Computed values

formula & symmetry & case & functional & remark & energy relative to the ferromagnetically initialized configuration [meV per V atom] \\
\hline
vanadium(III) bromide (VBr$_3$) & C2/m & spins antiparallel between neighbouring (100) planes & SOGGA11 & doubtful: it includes the strain energy of another functional's geometry & -6.70 \\
InZnVF$_6$ & P312 & spin-unpolarized & r2SCAN & - & 1549 \\
NbV$_2$S$_2$Se$_4$ & P3m1 & spins antiparallel between neighbouring (11$\bar{2}$0) planes & rev-vdW-DF2 & doubtful: the cells may differ in a second way, such as a distortion that only some of them made, so their differences needn't come from the stated change & 3.24 \\
Ca$_2$VO$_4$ & Pbam & spin-unpolarized & r2SCAN & - & 625.7 \\
HgVS$_2$ & Pmc2$_1$ & spin-unpolarized & r2SCAN+D3(BJ) & doubtful: it includes the strain energy of another functional's geometry & 64.65 \\
MgV2ZrO6 & R3 & no spin & PBEsol & - & 262.1 \\
VIn3O6 & R3 & spins alternating (10-10) planes & r2SCAN & doubtful: it includes the strain energy of another functional's geometry & -1.90 \\
VSeS & Pm & spin-unpolarized & vdW-DF-C09 & doubtful: it includes the strain energy of another functional's geometry & 5.54 \\